5-layer stack of WS2 in AbA BcB CbC AcA CaC stacking, stacking order: bottom → top, anions: uppercase | r2SCAN+rVV10 (remark: not checked against measurements) | interlayer binding energy per interface 22.53 meV/Å^2 | Δφ (electrostatic potential in vacuum, above minus below) 1.2 mV | out-of-plane 2D polarization (positive upward) 0.011 pC/m
MoS₂ (5 ML, AbA BcB AbA CaC AcA stacking), stacking order: bottom → top, anions: uppercase | r2SCAN+rVV10 (remark: not checked against measurements) | interlayer binding energy per interface 22.19 meV/Å^2 | Δφ (electrostatic potential in vacuum, above minus below) 57.5 mV | out-of-plane 2D polarization (positive upward) 0.509 pC/m
van der Waals stack of 4 MoSe₂ monolayers in the sequence AbA–BaB–AbA–BaB, stacking order: bottom → top, anions: uppercase | r2SCAN+rVV10 (remark: not checked against measurements) | interlayer binding energy per interface 22.14 meV/Å^2 | Δφ (electrostatic potential in vacuum, above minus below) 0.0 mV | out-of-plane 2D polarization (positive upward) 0.000 pC/m
stack of α-In2Se3 (fourfold side down), α-In2Se3 (fourfold side down) and α-In2Se3 (fourfold side up) (bottom to top) in AbBcA BaAcB AcBbA stacking, stacking order: bottom → top, anions: uppercase | rev-vdW-DF2 (remark: not checked against measurements; rough, as the gap is nearly or fully closed) | interlayer binding energy per interface 17.50 meV/Å^2 | Δφ (electrostatic potential in vacuum, above minus below) -644.5 mV | out-of-plane 2D polarization (positive upward) -5.707 pC/m
4-layer stack of BN in Ab Ba Ab Ba stacking, stacking order: bottom → top, anions: uppercase | DFT-LDA (remark: not checked against measurements; the LDA lacks long-range dispersion) | interlayer binding energy per interface 10.05 meV/Å^2
van der Waals stack of 4 WSe₂ monolayers in the sequence AbA–BaB–AbA–BaB, stacking order: bottom → top, anions: uppercase | r2SCAN+rVV10 (remark: not checked against measurements) | interlayer binding energy per interface 22.47 meV/Å^2 | Δφ (electrostatic potential in vacuum, above minus below) 0.0 mV | out-of-plane 2D polarization (positive upward) 0.000 pC/m
5-layer stack of InSe in AbbA BccB AbbA BccB AbbA stacking, stacking order: bottom → top, anions: uppercase | r2SCAN+rVV10 (remark: not checked against measurements) | interlayer binding energy per interface 14.89 meV/Å^2 | Δφ (electrostatic potential in vacuum, above minus below) 0.0 mV | out-of-plane 2D polarization (positive upward) 0.000 pC/m